Calculated properties

Task: estimate the PET-OMat-S (machine-learned potential) result for ordered Si<sub>1.5</sub>Ge<sub>0.5</sub>C (P6<sub>3</sub>mc).
Answer: lowest Γ-point phonon frequency excluding acoustic modes (imaginary reported as negative) 53.47 cm^-1

Q: What does GGA-PBEsol give for ZrTiVN (P-6m2) (-2% biaxial strain in the (0001) plane)?
A: The a is 2.949 Å, the lattice parameter c is 14.41 Å, the density is 6.243 g/cm3, the mean nearest-neighbor separation is 2.303 Å, the shortest Zr–neighbor distance in the first coordination shell is 2.228 Å and the longest Zr–X distance (X = first-shell neighbor) is 2.228 Å.